Simulation summary

SnIrScLi in No. 216 by DFT-r2SCAN → computed band gap 0.0 eV
PbBeF4 (lead fluoroberyllate) in No. 88, temperature: 300 by DFT-PBEsol → largest eigenvalue of the κl tensor at 300 K (Peierls–Boltzmann equation, DFT-PBEsol) 1.42 W/m·K, orientation-averaged κph at 300 K with all elements monoisotopic, from PBEsol Boltzmann transport 1.30 W/m·K, proportion of heat-carrying phonon scattering caused by 4-phonon interactions at 300 K (Peierls-Boltzmann equation, DFT-PBEsol) 18 %, mean free path at which the normalised cumulative κph reaches 0.5 at 300 K in PBEsol BTE calculations 3.5 nm